V2Mn2Fe2GeSi [P-4m2] / r2SCAN / modulus of rigidity (G) 159 GPa / Young's modulus 399 GPa / Poisson coefficient 0.25 / ρ_calc 7.90 g/cm3 / bulk modulus B 267 GPa / universal anisotropy index A^U 0.00
Sc2RuZn [P4/mmm] / r2SCAN / modulus of rigidity (G) 51.6 GPa / Young's modulus 133 GPa / Poisson coefficient 0.29 / ρ_calc 6.09 g/cm3 / bulk modulus B 104 GPa / universal anisotropy index A^U 0.17